First-principles data

1. F-doped amorphous In-Zn-O (one F_O, In:Zn = 1:5): DD-PBE0 (remark: a learned potential made the glass; not checked against measurements; the sites that gave a value needn't be typical) standard deviation over sites of the reaction energy for filling the O vacancy from ½F2 (charge 0 when empty, +1 when filled, Fermi level at the CBM) 0.34 eV
2. F-doped amorphous Ga-Zn-O (one F_O, Ga:Zn = 1:1): r2SCAN meta-GGA (remark: a learned potential made the glass; not checked against measurements) standard deviation over sites of the reaction energy for filling the O vacancy from ½F2 (charge 0 when empty, +1 when filled, Fermi level at the CBM) 0.36 eV, standard deviation over sites of the reaction energy for filling the O vacancy from ½F2 (charge +2 when empty, +1 when filled, Fermi level at the CBM) 0.48 eV